Simulation summary

| Formula | Case | Method | Remark | Vertical level above valence band of β-Ga2O3 (charge 0 to +1) [eV] | Relaxation energy after the vertical transition (charge 0 to +1) [eV] | Mass-weighted displacement ΔQ between the charge states (+1/0) [amu^½ Å] |
|---|---|---|---|---|---|---|
| interstitial H near the interface of amorphous Al2O3 on β-Ga2O3(-201) | 0.2 Å into the β-Ga2O3 from interface 1, bonded to 1 O at charge +1, bonded to 3 Al at charge -1 | HSE | one site in one model; one charge is only metastable; its depth differs with its charge; this method missed its lab check; includes rebonding | 1.65 | 4.50 | 5.4 |